Computed values

a (110)-oriented monoclinic IrPtSr₂O₆ surface in C2/m, monoclinic (terminated by a half layer of Pt over O) was studied in r²SCAN, where its energy separation of unfilled surface states below the conduction-band bottom equals 0.22 eV and its isotropic part of the surface stress tensor (positive for tension) equals -0.1 N/m.
a (100)-oriented monoclinic Au₅Mn₂ surface in C2/m, monoclinic (terminated by Au over Au and Mn) was studied in r²SCAN, where its isotropic part of the surface stress tensor (positive for tension) equals 0.5 N/m.